First-principles data

We ran r2SCAN on BeK2B2O5 (C2) and found that its net spin moment is 0.00 μB/atom. We ran r2SCAN on CdAu2Rb2 (Immm) and found that its net spin moment is 0.00 μB/atom. When Pd3C2O2 (P-31m) is calculated with r2SCAN+rVV10, the net spin moment is 0.00 μB/atom. We ran r2SCAN on SnRh2Mg (Fm-3m) and found that its net spin moment is 0.00 μB/atom.